Simulation summary

Sn20Te9S30Cl20 (P1), (001) surface by r2SCAN+rVV10 => surface energy 0.1 J/m²
monoclinic YAl3O6 (C2/c, monoclinic) by r2SCAN => electronic permittivity by r2SCAN 3.26
tetragonal NiAlSi (P4/nmm, tetragonal), (112) facet, without spin polarization by r2SCAN => surface energy 1.7 J/m²
Nb2VO4 (P1) by r2SCAN+U => bulk modulus 150 GPa
orthorhombic PrNiC2 (Amm2, orthorhombic) by r2SCAN => density 6.87 g/cm³, energy above competing phases -60 meV/atom, states at Fermi level 0.41 per eV per atom
Au2SiTe3 (Cc) by r2SCAN+rVV10 => shear modulus 16 GPa, Young's modulus 42 GPa
monoclinic NaBi4Mg2O4F9 (C2/c, monoclinic) by G0W0 from r2SCAN (with r2SCAN's spin-orbit coupling added) => calculated least direct gap by G0W0 with spin-orbit coupling 4.78 eV, calculated excess of the least direct gap over the band gap by G0W0 with spin-orbit coupling 0.01 eV
cubic MgMn3N (Pm-3m, cubic) by r2SCAN => volume 13 Å³ per atom
rhombohedral FrPbAt3 (R-3c, rhombohedral), (20-25) facet by r2SCAN+rVV10 => surface energy 0.2 J/m²
Nb2ON2F (Cmmm) by PBEsol => formation energy -1.9 eV per atom
hexagonal Ni2MnSeS2 (P6_3/mmc, hexagonal) by r2SCAN => largest atomic moment 4.22 μB, magnetisation 0.00 T, lead of parallel spins over the best other order -46 meV per magnetic atom
rhombohedral BaGeF6 (R-3m, rhombohedral), (10-10) facet by r2SCAN+rVV10 => surface energy 0.5 J/m²